DFT results

We ran r2SCAN on Mg4GaGe3 (space group Pmm2) and found that its real relative permittivity (n² − k²) at 633 nm is 13 and its imaginary dielectric function ε2(633 nm) is 21.
We ran r2SCAN+U on BaCa2CoF8 (space group P2/m) and found that its electron occupation of the 5p subshell per barium atom is 5.9, its normalized first moment of the occupied Ba 5p projected density of states about the VBM is -9.68 eV, its electron occupation of the 3d subshell per cobalt atom is 7.1, its normalized first moment of the occupied Co 3d projected density of states about the VBM is -2.03 eV, its electron occupation of the 2p subshell per fluorine atom is 5.8 and its normalized first moment of the occupied F 2p projected density of states about the VBM is -2.84 eV.
When AuGeSi (space group Pmm2) is calculated with r2SCAN, the imaginary part of the interband dielectric function at 0.5 eV is 4.6, the imaginary part of the interband dielectric function at 0.75 eV is 9.9, the imaginary part of the interband dielectric function at 1 eV is 8.3, the imaginary part of the interband dielectric function at 1.25 eV is 12, the imaginary part of the interband dielectric function at 1.5 eV is 18 and the imaginary part of the interband dielectric function at 2 eV is 10.
When CaCu3Si2 (space group C2/m) is calculated with r2SCAN, the average partial charge on calcium by Bader partitioning is 1.39 e, the average partial charge on copper by Bader partitioning is -0.21 e and the average partial charge on silicon by Bader partitioning is -0.38 e.
We ran r2SCAN on La2InGe (space group P21/m) and found that its heat of formation is -0.81 eV/atom.
We ran r2SCAN on Sc4Ni2CuAg (space group R-3m) and found that its shortest Sc–Cu distance is 2.72 Å, its shortest Sc–Ni distance is 2.73 Å and its shortest Sc–Ag distance is 2.83 Å.
When Hf2ZrGaN (space group Cmcm) is calculated with r2SCAN, the resistivity–mean free path product along the worst axis is 40.7 ×10⁻¹⁶ Ω m².
We ran r2SCAN on Zr9S2 (space group I41/amd) and found that its electron occupation of the 4d subshell per zirconium atom is 3.1, its centroid of the occupied Zr 4d PDOS (EF = 0) is -1.34 eV, its electron occupation of the 3p subshell per sulfur atom is 4.4 and its centroid of the occupied S 3p PDOS (EF = 0) is -5.84 eV.